Within DFT-r2SCAN, Ti2Ta5 [R-3m, #166] (+2% strain along [11-20], no Poisson relaxation) is found to have a density of states within about 0.2 eV of the Fermi level of 1.614 states/eV per atom, an energy relative to the unstrained cell of 4.809 meV/atom and a uniaxial stress, positive in tension of 4.514 GPa.
Mn2FeSn [P4/mmm, #123] was studied in PBEsol+SOC, where its density of states within about 0.2 eV of the Fermi level equals 0.816 states/eV per atom, its largest spin moment on one atom equals 2.180 μB and its largest orbital moment on one atom, in size equals 0.054 μB.